Task: estimate the r2SCAN+rVV10//rev-vdW-DF2 result for CNC(CH2)NC on CH-precovered Ru(0001) (7.9 CH/nm²) (lateral cell area: 1.02 nm²) (remark: the same calculation in rev-vdW-DF2 missed its lab check on clean surfaces; the layer rearranges into a lower form than its reference; the layer has a lower arrangement that the search missed).
Answer: formation energy (against CH4(g), NH3(g) and H2(g)) 6.46 eV and change in adsorption energy from the clean surface (positive if weaker) 0.62 eV

Task: estimate the CCSD(T)//ωB97X-D3(BJ) result for the gas-phase dissociative ionization e⁻ + Zn(OSiMe3) → Zn⁺ + OSiMe3 + 2 e⁻ (remark: not checked against measurements).
Answer: thermochemical threshold energy at 0 K 11.60 eV

Q: What does LAK on r2SCAN geometries give for a Ga atom (bonded to 4 O; 2.21 Å from the defect) at interstitial H (charge -1; as H on metal; nearest metals Ga at 1.7 Å, Zn at 1.8 Å, Ga at 2.2 Å, Ga at 2.6 Å and In at 3.5 Å) in amorphous oxide with a metal composition of In:Ga:Zn = 1:3:6 (remark: such values missed their lab check; a learned potential made the glass; usually not the lowest form at this charge)?
A: The quadrupole coupling C_Q of ⁷¹Ga is 11.4 MHz.

Task: estimate the PBE0-D3(BJ)//ωB97X-D3(BJ) result for the gas-phase dissociation Al(allyl)Me2 → AlMe2 + allyl (remark: not checked against measurements).
Answer: bond dissociation energy at 0 K 2.79 eV

Q: What does DFT (r2SCAN) give for cation-codoped polar orthorhombic Hf0.5Zr0.5O2 containing Al (6.25% of cation sites) and Ta (6.25% of cation sites) (stress-free, single Hf14Zr14Al2Ta2O64 special quasirandom structure, collective polarization reversal through the nonpolar tetragonal intermediate) (remark: not checked against measurements; the tetragonal structure is distorted)?
A: The switching barrier is 37.0 meV per formula unit, the energy of the reversed state relative to the start, with the dopants left in place is 3.7 meV per formula unit and the spontaneous polarization (half the charge switched along c) is 45.6 μC/cm².

Q: What does r2SCAN+rVV10 give for free-standing Al2O3(001) (θ parent phase, C2/m, thickness of 7 cation layers) (pristine surface, indexed using lattice parameters 11.8, 2.9 and 5.6 Å) (remark: not checked against measurements)?
A: The mean cation Bader charge in cation layer 1 (counted from the face with the higher vacuum level) is 2.49 e, the mean cation Bader charge in cation layer 2 (counted from the face with the higher vacuum level) is 2.50 e, the mean cation Bader charge in cation layer 3 (counted from the face with the higher vacuum level) is 2.50 e, the mean cation Bader charge in cation layer 4 (counted from the face with the higher vacuum level) is 2.50 e, the mean cation Bader charge in cation layer 5 (counted from the face with the higher vacuum level) is 2.50 e and the mean cation Bader charge in cation layer 6 (counted from the face with the higher vacuum level) is 2.50 e.

Q: What does ωB97M-V//r2SCAN+rVV10 give for the reaction Ga(CH3)2* + F* → Ga vacancy + GaF(CH3)2(g) at a top Ga atom (originally bonded to 5 F) on fivefold-coordinated site on GaF3(01-12) (A = 2.01 nm² per surface cell) (remark: not checked against measurements; a state may be metastable)?
A: The desorption energy of the etch product is 2.65 eV.

Task: estimate the r2SCAN+rVV10 result for the etch step (*O)2SiF2 + FNO(g) → (*O)SiF3 + *ONO (FNO breaking the Si-O back bond; once the site has reacted with 1 HF) on (101)-oriented SiO2 in the alpha-cristobalite phase with 4.9 surface F atoms per nm² (1.63 nm² slab model).
Answer: length of the new Si-F bond in the product 1.57 Å and length of the new O-N bond in the product 1.69 Å

Q: What does r2SCAN+rVV10 give for the etch step (*Si)2(*SiF)Si• + IF5(g) → (*Si)2(*SiF)SiF + IF4(g) (the dangling bond taking F from IF5) on Si(100) 2×1 with both atoms of every dimer bearing one F (A = 1.18 nm² per surface cell)?
A: The zero-point correction to the activation barrier (from the adsorbed state) is -0.04 eV, the zero-point correction to the transition-state energy (relative to the separated reactants) is -0.02 eV, the zero-point correction to the adsorption energy before reaction is 0.02 eV and the zero-point correction to the reaction energy (from the separated reactants to the separated products) is -0.03 eV.

Q: What does DFT (PBEsol) give for perovskite-phase YAlO3 (SG Pnma, relaxed to σij = 0, pseudocubic a ≤ b ≤ c, one domain, 0 K, fixed strain) (remark: not checked against measurements)?
A: The permittivity between fields of ±1 MV/cm (along c) is 17.1, the polarization induced by 1 MV/cm (along c) is 1.43 μC/cm² and the energy density stored at 1 MV/cm (along c) is 0.72 J/cm³.

Task: estimate the RPBE//rev-vdW-DF2 result for the loss of one O atom from adsorbed MoO3 to the Mo(321) surface, leaving MoO2* and O*.
Answer: activation barrier from the adsorbed reactant 0.46 eV and energy of the transition state relative to the gas-phase reactant -5.42 eV

Task: estimate the rev-vdW-DF2 result for the reaction MoOBr* → MoO* + Br* on Si-terminated Mo3Si(110).
Answer: Mo-Br distance in the transition state (breaking bond) 4.08 Å, magnitude of the transition state's imaginary frequency (rigid slab) 37 cm-1, net Bader charge on the adsorbate in the transition state -1.15 e and zero-point correction to the forward barrier -0.01 eV